First-principles data

| compound | symmetry | functional | calculated energy gap [eV] | observed |
|---|---|---|---|---|
| ordered Hf0.5Ti0.5O2 | Pmmm, no. 47 | HSE03 | 3.11 | Hf0.5Ti0.5O2 (orthorhombic, Pbcn): optical gap = 3.42 eV (film, annealed, indirect allowed transition, XPS Hf:Ti 0.38:0.62, optical absorption) |